First-principles data

With r2SCAN+rVV10, we obtain for CaKSb (space group P4/nmm) a formation energy of -1.0 eV/atom. Calculations on Pd6P (space group I4/mmm) with r²SCAN yield a formation energy of -0.3 eV/atom.